Simulation summary

UGeTe$_{4}$ [#36]; hybrid DFT (HSE06); calculated minimum direct energy gap: 1.28 eV
UTl$_{2}$NaI$_{8}$ [#10]; r²SCAN+U; calculated minimum direct energy gap: 0.39 eV; calculated band gap with SOC: 0.34 eV
Ba$_{2}$OF$_{2}$ [#132]; hybrid DFT (HSE06); calculated minimum direct energy gap: 3.68 eV; calculated band gap with SOC: 3.61 eV
NbRbH$_{2}$Cl$_{8}$ [#2]; hybrid DFT (HSE06); calculated minimum direct energy gap: 3.47 eV; calculated band gap with SOC: 3.40 eV
Ba6PtS5 [C2/m]; hybrid DFT (HSE06); calculated minimum direct energy gap: 3.35 eV; calculated band gap with SOC: 3.21 eV; calculated minimum vertical band gap in the presence of SOC: 3.25 eV
RuAg$_{2}$CsBr$_{8}$ [#2]; hybrid DFT (HSE06); calculated minimum direct energy gap: 0.44 eV
SrB$_{2}$C$_{2}$ [#140]; hybrid DFT (HSE06); calculated minimum direct energy gap: 1.41 eV; calculated band gap with SOC: 0.85 eV
rhombohedral Na3Y3MnS8 [R-3m]; hybrid DFT (HSE06); calculated minimum direct energy gap: 1.44 eV
Ba$_{2}$CdH$_{6}$P$_{4}$O$_{16}$ [#14]; hybrid DFT (HSE06); calculated minimum direct energy gap: 6.59 eV; calculated band gap with SOC: 6.59 eV
C$_{3}$H$_{5}$NO$_{3}$ [#14]; hybrid DFT (HSE06); calculated minimum direct energy gap: 6.34 eV; calculated band gap with SOC: 6.31 eV
KVO(PO$_{4}$) (potassium vanadyl phosphate) [#33]; hybrid DFT (HSE06); calculated minimum direct energy gap: 2.86 eV
ScAgCaS$_{3}$ [#11]; hybrid DFT (HSE06); calculated minimum direct energy gap: 1.67 eV; calculated band gap with SOC: 1.54 eV
orthorhombic SrHo2CuO5 [Pnma]; DFT (r2SCAN) (remark: 4f levels left out); calculated minimum direct energy gap: 1.64 eV
monoclinic Na3HoSc2Se6 [C2/m]; hybrid DFT (HSE06) (remark: 4f levels left out); calculated minimum direct energy gap: 2.97 eV
Magnéli phase Ti$_{5}$O$_{9}$; r²SCAN+U; calculated minimum direct energy gap: 0.71 eV
NiSbO2I [P21/m]; hybrid DFT (HSE06); calculated minimum direct energy gap: 2.12 eV; calculated band gap with SOC: 1.94 eV
Ti$_{11}$O$_{14}$ [#2]; r²SCAN+U; calculated minimum direct energy gap: 0.62 eV
HfRb$_{2}$As$_{2}$S$_{6}$ [#147]; hybrid DFT (HSE06); calculated minimum direct energy gap: 2.69 eV; calculated band gap with SOC: 2.65 eV; calculated minimum vertical band gap in the presence of SOC: 2.68 eV
natrochalcite (Cu$_{2}$NaH$_{3}$S$_{2}$O$_{10}$); hybrid DFT (HSE06); calculated minimum direct energy gap: 4.26 eV
ScInB$_{2}$O$_{6}$ [#148]; hybrid DFT (HSE06); calculated minimum direct energy gap: 6.28 eV; calculated band gap with SOC: 5.99 eV
Sc$_{2}$SrSe$_{4}$ [#63]; r²SCAN+rVV10; calculated minimum direct energy gap: 1.31 eV
C$_{16}$H$_{16}$BFeP [#2]; hybrid DFT (HSE06); calculated minimum direct energy gap: 4.38 eV; calculated band gap with SOC: 4.34 eV
NpK$_{2}$GeTe$_{4}$ [#10]; hybrid DFT (HSE06); calculated minimum direct energy gap: 0.99 eV
RaCl$_{2}$·H$_{2}$O [#62]; DFT (r2SCAN); calculated minimum direct energy gap: 5.58 eV; calculated band gap with SOC: 5.53 eV
WK$_{3}$Cl$_{2}$F$_{6}$ [#164]; hybrid DFT (HSE06); calculated minimum direct energy gap: 2.21 eV
K2SiS4 [C2/m]; hybrid DFT (HSE06); calculated minimum direct energy gap: 3.48 eV; calculated band gap with SOC: 3.42 eV
AlV4S8 [F-43m]; hybrid DFT (HSE06); calculated minimum direct energy gap: 0.99 eV
C$_{3}$H$_{5}$N$_{5}$ [#14]; hybrid DFT (HSE06); calculated minimum direct energy gap: 4.93 eV; calculated band gap with SOC: 4.93 eV
AgCsBr$_{6}$ [#2]; hybrid DFT (HSE06); calculated minimum direct energy gap: 1.03 eV; calculated band gap with SOC: 0.85 eV
TiMn$_{2}$O$_{6}$ [#12]; hybrid DFT (HSE06); calculated minimum direct energy gap: 3.73 eV
V$_{2}$AlSe$_{4}$ [#227]; hybrid DFT (HSE06); calculated minimum direct energy gap: 1.29 eV
NbTl$_{2}$RbBr$_{8}$ [#10]; hybrid DFT (HSE06); calculated minimum direct energy gap: 1.18 eV; calculated band gap with SOC: 1.10 eV; calculated minimum vertical band gap in the presence of SOC: 1.17 eV